Simulation summary

[DFT (r2SCAN)] CsVCl6 [F-43m], Sn substituting for V, 1 in 4: ΔE_sub = 2.06 eV
[DFT (r2SCAN)] full-Heusler HfNi2Sn [Fm-3m], Ti substituting for Hf, 1 in 8: ΔE_sub = 0.23 eV